DFT results

With HSE06, we obtain for an O vacancy near the interface of nitrided SiO2 on 4H-SiC(11-20) (2.6 Å into the amorphous SiO2 from interface 1, at a site bonded to 2 Si) (remark: one site in one model) a spin-only total magnetic moment of the supercell, charge state 0 of 0.00 μ_B and a nearest Si–Si spacing across the vacancy for q = 0 of 2.33 Å.
Calculations on O_i near the a-HfO2/a-InGaZn4O7 interface (in a-HfO2, 0.3 Å from interface 2, bonded to 1 O when q = +2 and to 1 Hf + 1 In + 1 Zn when q = -2) with HSE06 (remark: one site in one model; the defect moves or rebonds away from this site) yield a spin-only total magnetic moment of the supercell, charge state 0 of 0.00 μ_B, a d_min of the O atom (bond to Zn, q = 0) of 2.025 Å and an intrinsic atomic orbital (IAO) partial charge of O in charge state 0 of -0.96 e.
Calculations on N_i near the a-SiO2/a-InGaZnO4 interface (1.8 Å into the amorphous InGaZnO4 from interface 2, bonded to 1 Ga + 2 O at charge +3, bonded to 1 In + 1 O + 1 Si + 1 Zn at charge -1) with HSE06 (remark: one site in one model) yield a spin-only total magnetic moment of the supercell, charge state +3 of 0.00 μ_B, a d_min of the N atom (bond to O, q = +3) of 1.207 Å and an intrinsic atomic orbital (IAO) partial charge of N in charge state +3 of 0.38 e.